| Formula | Method | Remark | Reaction threshold energy from thermochemistry at 0 K [eV] |
|---|---|---|---|
| reaction TaCl4(NiPr2)(g) + e⁻ → TaCl3(NiPr2)⁺(g) + Cl⁻(g) + e⁻ | B2GP-PLYP-D3(BJ)//ωB97X-D3(BJ) | not checked against measurements | 6.31 |